Simulation summary

With rSCAN, we obtain for CdZnTe₂ (P-4m2) a hole mass (harmonic mean over directions) of 0.215 m_e.

Experiment gives TaN (P-62m) a band gap of 0 eV (ε, hexagonal, a metal, no gap). Calculations on tantalum mononitride (P-62m) with PBEsol yield a computed band gap of 0.0 eV.

With PET-OMAD-S (machine-learned potential), we obtain for Nb₂Ti₅Hf₅ (Pm) (1 + 1 superlattice) (remark: doubtful: it relaxed to a cell whose proportions differ from the given one's by over 8%) a bulk modulus of 104 GPa.

Calculations on AgNaCl₂ (P4/nmm) (4 + 4 superlattice) with r²SCAN yield an energy of formation of -1.4 eV per atom.

With MACE-MPA-0 (machine-learned potential), we obtain for Zr₄C₂SeS (P-3m1) (2 + 2 superlattice) a bulk modulus of 161 GPa.

With PBE+D3(BJ), we obtain for a sheet of HfSe2 (two layers, parallel, Se over Se) an ionization potential of 5.5 eV.

Calculations on ZnCdSSe (P3m1) with r²SCAN yield a mean electron mass of 0.14 electron masses.

When Li2SeO3 (phase not stated) is measured, the formation enthalpy is -1031.8 kJ/mol (298 K, solution calorimetry). With SevenNet-0 (machine-learned potential), we obtain for Li₂SeO₃ (Cc) an energy of formation of -1.6 eV per atom.

With LDA, we obtain for a sheet of MoSe2 an ionization potential of 5.4 eV.

With r²SCAN, we obtain for NbZrCaBaO₆ (Cm) (1 + 1 superlattice) a mean distance from Nb to its 6 nearest neighbours of 2.043 Å and a mean distance from Zr to its 6 nearest neighbours of 2.074 Å.

With GLLB-SC, we obtain for a 2D sheet of GaInSe₂ (two layers, turned 180°, Se over a hollow) a computed band gap of 1.8 eV.

As measured, ZrN (Fm-3m) has a formation enthalpy of -88 kcal/mol (rock-salt, 298 K). Calculations on B1 zirconium mononitride with SevenNet-l3i5 (machine-learned potential) yield an energy of formation of -1.7 eV per atom.

Calculations on SnZrS₂Se₂ (P222₁) (2 + 2 superlattice) with LDA (remark: doubtful: it includes the strain energy of another functional's geometry) yield an energy of formation of -0.7 eV per atom.

With PBE+D3(BJ), we obtain for a 2D sheet of Tl₂PbGeTe₂ an energy of formation of 0.1 eV per atom.

With PBE, we obtain for Ca₂SrBaN₂Cl₂ (R3m) (2 + 2 superlattice) an energy of formation of -1.5 eV per atom.

With PET-OMAD-S (machine-learned potential), we obtain for TaWSi2C4 (P2221) (2 + 2 superlattice) a shear modulus (Hill average) of 37.82 GPa and a Young's modulus (Hill average) of 107.2 GPa.

Calculations on a sheet of PtS2 (two layers, parallel, S over Pt) with PBE yield an ionization potential of 5.9 eV.

With PBE, we obtain for Hf₂SrBaO₆ (Fm-3m) an energy of formation of -3.4 eV per atom.

Calculations on Cd2MgZnTe4 (I-4) (1 + 1 superlattice) with HSE06@PBE yield a computed band gap of 2.0 eV.

Calculations on Sn₂Mn₃V₃ (P-6m2) with PBEsol yield a net moment of 0.4 μB per atom.

Calculations on Cu₃PtNiCo (P3m1) (2 + 2 superlattice) with PBEsol yield a volume of 12 Å³ per atom.

With LDA, we obtain for a 2D sheet of tin(IV) sulfide (remark: doubtful: it includes the strain energy of another functional's geometry) an energy of formation of -0.5 eV per atom.

With PET-OMat-S (machine-learned potential), we obtain for Mn2CoNiSi2 (P-6m2) (1 + 1 superlattice) an energy of formation of -0.4 eV per atom.

With PBE, we obtain for BaAs₂ (P6/mmm) a density of states within about 0.4 eV of the Fermi level of 0.469 states/eV per atom.